Calculated properties

We ran r2SCAN with HSE06 band edges on an O self-interstitial in AgSnO(PO4) in C2/c, #15 (remark: further charges may be stable) and found that its transition level above valence band (-1/-2) is 2.15 eV and its transition level below conduction band (-1/-2) is 1.04 eV.
We ran r2SCAN+U on a substitutionally disordered alloy of YTi$_x$Fe$_{1-x}$O$_3$ (x = 0.75) in Pnma, #62 and found that its energy of formation is -3.45 eV/atom.
When the ($\mathrm{Sc_{Hf}}$–$\mathrm{Ta_{Hf}}$) defect complex in ferroelectric orthorhombic HfO$_2$ is calculated with PBE0 (remark: some electrons of Sc_Hf–Ta_Hf(-4) may be the host's own; some electrons of Ta_Hf(-3) may be the host's own), the binding energy (positive if they attract) (Sc_Hf(-1) + Ta_Hf(-3) → Sc_Hf–Ta_Hf(-4)) is -0.31 eV.
When the ($\mathrm{V_{O}}$–$\mathrm{H_{i}}$) defect complex in wurtzite BeO is calculated with HSE, the binding energy (positive if they attract) (v_O(+2) + H_i(+1) → v_O–H_i(+3)) is -1.13 eV, the binding energy (positive if they attract) (v_O(0) + H_i(-1) → v_O–H_i(-1)) is 0.73 eV and the binding energy (positive if they attract) (v_O(-2) + H_i(-1) → v_O–H_i(-3)) is 0.75 eV.